Q: What does r2SCAN+SOC give for the point defect As$_\text{Ge}$ in Ni$_{5}$SnGe (P4/mmm) (1 in 4)?
A: The ΔE$_{sub}$ is -0.4 eV.

Q: What does BLYP give for substitutional B on the Cu site in stannite Cu2GeS4Zn (1 in 8) (remark: doubtful: it includes the strain energy of another functional's geometry)?
A: The ΔE$_{sub}$ is 1.8 eV.

Q: What does PET-MAD-S 1.6 (machine-learned potential) give for Sb substituting for Se in CuIn2AsSe2 (I-4m2) (1 in 10)?
A: The ΔE$_{sub}$ is 1.5 eV.

Task: estimate the DFT (PBEsol) result for the point defect Rh$_\text{Nb}$ in cubic perovskite BaNbO$_{3}$ (1 in 7).
Answer: ΔE$_{sub}$ 5.0 eV

Q: What does optPBE-vdW give for Cl substituting for As in chalcopyrite CdSiAs2 (I-42d) (1 in 16) (remark: doubtful: it includes the strain energy of another functional's geometry)?
A: The ΔE$_{sub}$ is 0.0 eV.

Q: What does HSE06 hybrid DFT give for the point defect Sn$_\text{Al}$ (9-fold site) in PdAl$_{3}$ (Pnma) (1 in 24)?
A: The ΔE$_{sub}$ is 0.6 eV.

Task: estimate the DFT (PBEsol) result for the point defect F$_\text{Cl}$ in K$_{3}$YCl$_{6}$ (R$\bar{3}$) (1 in 18).
Answer: ΔE$_{sub}$ -1.9 eV

Task: estimate the BEEF-vdW result for the point defect Sr$_\text{Ba}$ (9-fold site) in Ba$_{5}$Al$_{5}$P (P$\bar{6}$m2) (1 in 15) (remark: doubtful: it includes the strain energy of another functional's geometry).
Answer: ΔE$_{sub}$ 0.2 eV

Task: estimate the PET-OMat-S (machine-learned potential) result for the point defect Ge$_\text{P}$ (site 1 of 3) in Ga$_{6}$Al$_{2}$N$_{5}$P$_{3}$ (Pm) (1 in 6).
Answer: ΔE$_{sub}$ 1.6 eV

Q: What does HSE06 hybrid DFT give for the point defect Pd$_\text{Mn}$ in Cu3Au-type MnPt$_{3}$ (1 in 8) (remark: doubtful: it includes the strain energy of another functional's geometry)?
A: The ΔE$_{sub}$ is 2.4 eV.

Q: What does DFT-LDA give for Pb substituting for Ga (next to 3 N) in Ga4N3As (Cm) (1 in 16) (remark: doubtful: it includes the strain energy of another functional's geometry)?
A: The ΔE$_{sub}$ is 3.3 eV.

Q: What does DFT (PBEsol) give for the point defect K$_\text{Sr}$ in SrMgPdZn (R3m) (1 in 13)?
A: The ΔE$_{sub}$ is 1.2 eV.